First-principles data

A Ga atom (bonded to 4 O; 2.78 Å from the defect) at interstitial H (charge -1; as a hydroxyl; nearest metals Ga at 2.5 Å, Zn at 2.6 Å, Zn at 2.7 Å, Zn at 2.8 Å and Ga at 2.8 Å) in amorphous gallium-zinc oxide (1:2 Ga:Zn) was studied in r2SCAN (remark: such values missed their lab check; a learned potential made the glass; metals trap two of the electrons, and in HSE06 such forms are almost never as stable as charge +1; the sign means little, as η is near 1), where its gallium-71 quadrupolar coupling C_Q equals 18.4 MHz and its EFG asymmetry parameter η equals 0.93.
Within HSE06 on r²SCAN geometries, a Ga atom (bonded to 5 O; 2.90 Å from the defect) at interstitial H (charge -1; as a hydroxyl; nearest metals Ga at 2.4 Å, Ga at 2.5 Å, Zn at 2.8 Å, Ga at 2.9 Å and Ga at 3.0 Å) in amorphous Ga-Zn oxide (Ga:Zn = 5:1) (remark: such values missed their lab check; a learned potential made the glass; metals trap two of the electrons; includes a lasting rearrangement of the glass) is found to have a gallium-71 quadrupolar coupling C_Q of 23.6 MHz.
Within r²SCAN with semicore states, a Ga atom (bonded to 4 O at 1.82 to 1.92 Å) in amorphous gallium-zinc oxide (1:1 Ga:Zn) (sample 5, generated by quenching, no defect introduced) (remark: such values missed their lab check; a learned potential made the glass) is found to have a gallium-71 quadrupolar coupling C_Q of 14.0 MHz.
A Ga atom (bonded to 4 O; 3.41 Å from the defect) at an O vacancy holding two H (charge +2; as one H on metal and a hydroxyl; the missing O was bonded to 2 Ga and 2 Zn; nearest metals Ga at 1.9 Å, Zn at 1.9 Å, Ga at 2.4 Å, Zn at 2.5 Å and Zn at 3.3 Å) in amorphous gallium-zinc oxide (2:1 Ga:Zn) was studied in r2SCAN (remark: such values missed their lab check; a learned potential made the glass), where its gallium-71 quadrupolar coupling C_Q equals 14.7 MHz and its EFG asymmetry parameter η equals 0.47.
Within r2SCAN, a Ga atom (bonded to 4 O; 3.67 Å from the defect) at interstitial H (charge -1; as a hydroxyl; nearest metals Ga at 2.4 Å, Ga at 2.7 Å, In at 2.7 Å, Ga at 2.8 Å and In at 3.2 Å) in amorphous indium-gallium oxide (1:5 In:Ga) (remark: such values missed their lab check; a learned potential made the glass; it may ionize in a larger cell; metals trap two of the electrons, and in HSE06 such forms are almost never as stable as charge +1) is found to have a gallium-71 quadrupolar coupling C_Q of 32.4 MHz and an EFG asymmetry parameter η of 0.56.
A Ga atom (bonded to 6 O; to 5 O without the defect; 2.70 Å from the defect) at interstitial H (charge -1; as a hydroxyl; nearest metals Ga at 2.4 Å, Ga at 2.5 Å, Ga at 2.7 Å, Ga at 3.3 Å and Ga at 3.3 Å) in glassy Ga<sub>2</sub>O<sub>3</sub> was studied in LAK on r²SCAN geometries (remark: such values missed their lab check; a learned potential made the glass; metals trap two of the electrons; includes a lasting rearrangement of the glass), where its gallium-71 quadrupolar coupling C_Q equals -6.0 MHz.
Within LAK on r²SCAN geometries, a Ga atom (bonded to 5 O; to 4 O without the defect; 2.76 Å from the defect) at interstitial H (charge -1; as H on metal; nearest metals In at 1.8 Å, Ga at 2.0 Å, Zn at 2.0 Å, Ga at 2.8 Å and Ga at 3.1 Å) in a-In–Ga–Zn–O with cation ratio In:Ga:Zn = 3:2:1 (remark: such values missed their lab check; a learned potential made the glass; usually not the lowest form at this charge; the sign means little, as η is near 1) is found to have a gallium-71 quadrupolar coupling C_Q of -23.6 MHz.
Within HSE06 on r²SCAN geometries, a Ga atom (bonded to 4 O; 1.93 Å from the defect) at an O vacancy (charge +2; the missing O was bonded to 1 In and 2 Ga; nearest metals Ga at 1.9 Å, In at 2.0 Å, Ga at 2.2 Å, In at 2.9 Å and Ga at 3.6 Å) in amorphous In-Ga-Zn oxide (In:Ga:Zn = 2:3:1) (remark: such values missed their lab check; a learned potential made the glass; includes a lasting rearrangement of the glass) is found to have a gallium-71 quadrupolar coupling C_Q of -13.7 MHz.
A Ga atom (bonded to 4 O; 2.69 Å from the defect) at an O vacancy with one H 3.0 Å away (charge -1; as H on metal; the missing O was bonded to 1 In, 1 Ga and 1 Zn; the metals nearest to the vacant site are Zn at 1.6 Å, In at 2.0 Å, Ga at 2.5 Å, Zn at 3.1 Å and Zn at 3.5 Å) in a-InGaZnO<sub>4</sub> (cooling rate 270 K/ps) was studied in HSE06 on r²SCAN geometries (remark: such values missed their lab check; a learned potential made the glass; it may ionize in a larger cell; metals trap two of the electrons, and in HSE06 such forms are almost never as stable as charge +1; includes a lasting rearrangement of the glass), where its gallium-71 quadrupolar coupling C_Q equals -16.2 MHz.
A Ga atom (bonded to 5 O; 3.84 Å from the defect) at an O vacancy holding one H (charge +1; as H on metal; the missing O was bonded to 1 In and 3 Ga; nearest metals Ga at 1.9 Å, Ga at 1.9 Å, Ga at 2.2 Å, In at 2.3 Å and Ga at 3.4 Å) in amorphous indium-gallium oxide (1:2 In:Ga) was studied in LAK on r²SCAN geometries (remark: such values missed their lab check; a learned potential made the glass; the sign means little, as η is near 1), where its gallium-71 quadrupolar coupling C_Q equals 16.8 MHz.
A Ga atom (bonded to 4 O; to 5 O without the defect; 3.75 Å from the defect) at an O vacancy holding one H (charge -1; as H on metal; the missing O was bonded to 2 Ga and 1 Zn; nearest metals Ga at 1.3 Å, Ga at 1.7 Å, Zn at 2.1 Å, Ga at 3.0 Å and Ga at 3.5 Å) in a-In–Ga–Zn–O with cation ratio In:Ga:Zn = 1:4:1 was studied in HSE06 on r²SCAN geometries (remark: such values missed their lab check; a learned potential made the glass; metals trap two of the electrons, and in HSE06 such forms are almost never as stable as charge +1), where its gallium-71 quadrupolar coupling C_Q equals 20.8 MHz.
A Ga atom (bonded to 5 O at 1.86 to 2.08 Å) in amorphous In-Ga oxide (In:Ga = 1:1) (defect-free, quenched sample 8) was studied in LAK on r²SCAN geometries (remark: such values missed their lab check; a learned potential made the glass), where its gallium-71 quadrupolar coupling C_Q equals -19.9 MHz.